Computed values

DFT-LDA run on Mn2Fe2CoNi [P4mm], 1 + 1 superlattice (remark: doubtful: it includes the strain energy of another functional's geometry) finished: formation enthalpy = 0.18 eV atom⁻¹
PET-MAD-S 1.6+D3(BJ) (machine-learned potential) run on monoclinic ordered Cs0.25K0.75HgSb [P2/m, No. 10] finished: formation enthalpy = -0.46 eV atom⁻¹